{"compound": "anatase TiO2", "space_group": "#141", "system": "Co-for-Ti substitution (CoTi), charge 0, spin 1/2, about C2v symmetry, nucleus: Ti with 6 O at 1.94 to 1.96 Å, 3.74 Å from the atom with the most spin, mean of 2 alike", "method": "r2SCAN on HSE06 geometries", "remark": "not checked against measurements; a lower, rearranged state exists", "quadrupole coupling constant eQV_zz/h for titanium-47 [MHz]": 10.6}
{"compound": "baddeleyite-type HfO2", "system": "Al-for-Hf substitution complexed with a Ti-for-Hf substitution (AlHf–TiHf), charge 0, spin 1/2, about C1 symmetry, nucleus: Ti with 7 O at 1.89 to 2.31 Å, part of the defect, 2.24 Å from the atom with the most spin", "method": "HSE06", "remark": "not checked against measurements; a lower, rearranged state exists", "quadrupole coupling constant eQV_zz/h for titanium-47 [MHz]": 42.3, "EFG asymmetry parameter η": 0.65}